Calculated properties

The band of the O-H stretch of weakly hydrogen-bonded OH bonded to Si (the lower in wavenumber of 2 such; one mode per cell) at the reacting site after the step O-Ru(C5H5)* + H2O + H2O → O-Ru(OH)* + CpH + H2O (earlier: RuCp2 binds at O-H and loses Cp as CpH) on OH-terminated α-cristobalite SiO2(101) with 4.9 single Si-OH groups per nm² (1.6 nm² cell) was studied in DFT (PBEsol) (remark: not checked against measurements; the product may have lower forms), where its absolute IR intensity A per cell (E-field perpendicular to the surface) equals 0.2 km/mol.